According to hybrid DFT (HSE06), Zn_Hf near the a-HfO2/a-InGa3Zn2O8 interface (7-coordinated site (all O) in amorphous HfO2, 5.6 Å away from interface 2) (remark: one site in one model; a metastable level; the glass itself may hold the carrier; includes a wider rearrangement of the stack; involves a charge at which the stack's own anions bond to each other; not converged with the cell's size; this method missed its lab check) has an Et − Ev (+1/0), a-InGa3Zn2O8 of 0.53 eV, a depth of the (+1/0) defect level below the conduction band edge of amorphous InGa3Zn2O8 of 2.33 eV, an Et − Ev (+1/0), a-HfO2 of 0.42 eV and a depth of the (+1/0) defect level below the conduction band edge of amorphous HfO2 of 5.13 eV. According to TASK, N_O near the a-Al2O3/a-InGa3Zn2O8 interface (mixed Ga/Zn coordination (2 Ga, 2 Zn), 2.5 Å inside a-InGa3Zn2O8 from interface 1) (remark: one site in one model; a metastable level in HSE06; the glass itself may hold the carrier; includes a wider rearrangement of the stack; the same calculation in HSE06 missed its lab check) has an Et − Ev (+1/0), a-InGa3Zn2O8 of 0.72 eV.